crystal & symmetry & system & theory & calculated E$_g$ (direct) [eV] \\
\hline
AsNO & Cc & lattice fixed to that of PNO & B1WC & 4.865 \\